Calculated properties

With HSE06, we obtain for the (010) surface of wolframite-type GaTaO4 (P2/c) (11.2 Å film) a ⟨d_NN⟩ of 1.893 Å, a vertical distance between the film's topmost and bottommost nuclei of 9.886 Å and a smallest interatomic separation of 1.864 Å.
With r2SCAN, we obtain for the (100) surface of Sr2Zr2Sb2OF2 (I4/mmm) (4.3 Å film) a ⟨d_NN⟩ of 2.432 Å, a vertical distance between the film's topmost and bottommost nuclei of 4.698 Å and a smallest interatomic separation of 2.183 Å.